At the r2SCAN ΔSCF level, a Zn atom (with a share of the trapped electrons; neighbours O at 1.96, 2.10 and 2.49 Å; nearest metal Ga at 2.60 Å; 2.11 Å from the defect) at an O vacancy holding one H (charge -1; as H on metal; the missing O was bonded to 2 In and 2 Zn; nearest metals Zn at 1.8 Å, In at 2.1 Å, Zn at 2.1 Å, In at 2.4 Å and Ga at 3.3 Å) in a-InGaZnO4 (cooling rate 270 K/ps) (remark: not checked against measurements; a learned potential made the glass; it may ionize in a larger cell; metals trap two of the electrons, and in HSE06 such forms are almost never as stable as charge +1; without the cell's charged background, about 0.2 eV higher per unit of positive charge) shows a ΔEB(Zn 2p) with respect to the pristine-film Zn average of 0.12 eV.